Simulation summary

formula; space group; case; functional; remark; result
(001) NiPd₃Au₂Al₃ surface; #107; slab: large; DFT-r2SCAN; -; "adsorption energy of H by r2SCAN 0.07 eV; adsorption energy of O by r2SCAN 2.68 eV; adsorption energy of H less that of O by r2SCAN -2.61 eV"
(110) BeCdSn₂P₄ surface; #82; -; DFT-r2SCAN; -; surface energy 0.81 J/m2
Fe₃Al₂O₂N; #164; -; DFT-r2SCAN; -; bulk modulus 183 GPa
BaMg3CdTe5; P213; -; r2SCAN+rVV10; -; "shear modulus 12 GPa; Young's modulus 33 GPa"
CoNiGe; #194; -; DFT-r2SCAN; -; "largest atomic moment 1.56 μB; magnetisation 0.00 T; size of the spin polarisation at Fermi level 0.00 %; lead of parallel spins over the best other order -69 meV per magnetic atom"
(110) Cs₂Rb₂PdTe₂Cl₂ surface; #65; a different cut; r2SCAN+rVV10; may be polar; surface energy 0.45 J/m2
NiAlSi; #216; -; DFT-r2SCAN; -; "shear modulus 71 GPa; Young's modulus 185 GPa"
LiRh3Ga2; Cmmm; -; DFT-r2SCAN; -; "density 9.62 g/cm³; energy above competing phases 47 meV/atom; cohesive energy 4.57 eV/atom; states at Fermi level 0.32 per eV per atom"